Computed values

r2SCAN+rVV10 gives Au2TeS (Cm, no. 8) (evaluated at temperature T = 300 K) a median vg of heat-carrying phonons along the κ_max direction of 1.3 km s⁻¹ and a median relaxation time of heat-carrying phonons along the highest-κ direction of 21 ps.
DFT-r2SCAN gives IrS2 (Pnma, no. 62) (evaluated at temperature T = 600 K) a median vg of heat-carrying phonons along the κ_max direction of 2.2 km s⁻¹ and a median relaxation time of heat-carrying phonons along the highest-κ direction of 14 ps.
r2SCAN+rVV10 predicts that AlSiS (R-3m, no. 166) (evaluated at temperature T = 300 K) has a median vg of heat-carrying phonons along the κ_max direction of 2.8 km s⁻¹ and a median relaxation time of heat-carrying phonons along the highest-κ direction of 22 ps.
r2SCAN+rVV10 predicts that 1T-SnSe2 (P-3m1) (at 600 K) has a median heat-carrier speed in the least thermally conductive direction of 1.3 km s⁻¹ and a median heat-carrier lifetime in the least thermally conductive direction of 37 ps.
r2SCAN+rVV10 gives YVSe4 (P-1, no. 2) (evaluated at temperature T = 600 K) a median vg of heat-carrying phonons along the κ_max direction of 1.3 km s⁻¹ and a median relaxation time of heat-carrying phonons along the highest-κ direction of 9.5 ps.
r2SCAN+rVV10 gives InGaSeS2 (Cmc21) (at 300 K) a median heat-carrier speed in the least thermally conductive direction of 1.4 km s⁻¹ and a median heat-carrier lifetime in the least thermally conductive direction of 72 ps.
r2SCAN+rVV10 predicts that Pt2GeO6 (C2/m) (at 600 K) has a median heat-carrier speed in the least thermally conductive direction of 1.3 km s⁻¹ and a median heat-carrier lifetime in the least thermally conductive direction of 21 ps.
r2SCAN+rVV10 gives SrAl2Te4 (P4/nbm, no. 125) (evaluated at temperature T = 300 K) a median heat-carrier speed in the least thermally conductive direction of 1.2 km s⁻¹ and a median heat-carrier lifetime in the least thermally conductive direction of 15 ps.
DFT-r2SCAN predicts that BaAs2O6 (C2/c) (at 600 K) has a median heat-carrier speed in the least thermally conductive direction of 1.6 km s⁻¹ and a median heat-carrier lifetime in the least thermally conductive direction of 4.9 ps.
r2SCAN+rVV10 gives SbP5 (Cm, no. 8) (evaluated at temperature T = 300 K) a median vg of heat-carrying phonons along the κ_max direction of 2.7 km s⁻¹ and a median relaxation time of heat-carrying phonons along the highest-κ direction of 7.0 ps.
r2SCAN+rVV10 predicts that Rb2Th2S5 (Cmce, no. 64) (evaluated at temperature T = 300 K) has a median heat-carrier speed in the least thermally conductive direction of 1.7 km s⁻¹ and a median heat-carrier lifetime in the least thermally conductive direction of 17 ps.
DFT-r2SCAN predicts that CdGa4As4Se (R3m, no. 160) (evaluated at temperature T = 300 K) has a median vg of heat-carrying phonons along the κ_max direction of 1.6 km s⁻¹ and a median relaxation time of heat-carrying phonons along the highest-κ direction of 25 ps.
r2SCAN+U+rVV10 gives CsCrCl3 (C2/c) (at 300 K) a median heat-carrier speed in the least thermally conductive direction of 1.4 km s⁻¹ and a median heat-carrier lifetime in the least thermally conductive direction of 5.5 ps.
r2SCAN+rVV10 predicts that Cs4Ga2Se5 (P-1, no. 2) (evaluated at temperature T = 300 K) has a median vg of heat-carrying phonons along the κ_max direction of 1.0 km s⁻¹ and a median relaxation time of heat-carrying phonons along the highest-κ direction of 6.7 ps.
r2SCAN+rVV10 predicts that MnTe2S6 (C2/m, no. 12) (evaluated at temperature T = 300 K) has a median vg of heat-carrying phonons along the κ_max direction of 2.6 km s⁻¹ and a median relaxation time of heat-carrying phonons along the highest-κ direction of 6.5 ps.
DFT-r2SCAN predicts that Ba5Ru2O9Br2 (P6_3/mmc, no. 194) (evaluated at temperature T = 300 K) has a median heat-carrier speed in the least thermally conductive direction of 1.3 km s⁻¹ and a median heat-carrier lifetime in the least thermally conductive direction of 7.9 ps.
r2SCAN+U predicts that Cs2LiMnO4 (Cmc21) (at 300 K) has a median vg of heat-carrying phonons along the κ_max direction of 1.5 km s⁻¹ and a median relaxation time of heat-carrying phonons along the highest-κ direction of 5.9 ps.
r2SCAN+U predicts that AgCuCrF6 (C2/c) (at 300 K) has a median heat-carrier speed in the least thermally conductive direction of 0.99 km s⁻¹ and a median heat-carrier lifetime in the least thermally conductive direction of 3.3 ps.
r2SCAN+U predicts that Sr2CoO2Cl2 (I4/mmm, no. 139) (evaluated at temperature T = 600 K) has a median heat-carrier speed in the least thermally conductive direction of 1.6 km s⁻¹ and a median heat-carrier lifetime in the least thermally conductive direction of 4.0 ps.
r2SCAN+rVV10 predicts that Sn3Se2S2 (C2/m) (at 300 K) has a median vg of heat-carrying phonons along the κ_max direction of 1.7 km s⁻¹ and a median relaxation time of heat-carrying phonons along the highest-κ direction of 6.3 ps.
r2SCAN+rVV10 predicts that TaOI2 (C2/m) (at 300 K) has a median vg of heat-carrying phonons along the κ_max direction of 4.7 km s⁻¹ and a median relaxation time of heat-carrying phonons along the highest-κ direction of 8.9 ps.
r2SCAN+rVV10 gives CuAu-ordered CuAlSe2 (P-4m2) (at 300 K) a median vg of heat-carrying phonons along the κ_max direction of 1.8 km s⁻¹ and a median relaxation time of heat-carrying phonons along the highest-κ direction of 4.7 ps.
r2SCAN+rVV10 gives Y2Ti2O5Te2 (I4/mmm, no. 139) (evaluated at temperature T = 300 K) a median heat-carrier speed in the least thermally conductive direction of 2.1 km s⁻¹ and a median heat-carrier lifetime in the least thermally conductive direction of 180 ps.
DFT-r2SCAN predicts that AuAsO4 (C2/c, no. 15) (evaluated at temperature T = 600 K) has a median heat-carrier speed in the least thermally conductive direction of 1.3 km s⁻¹ and a median heat-carrier lifetime in the least thermally conductive direction of 9.8 ps.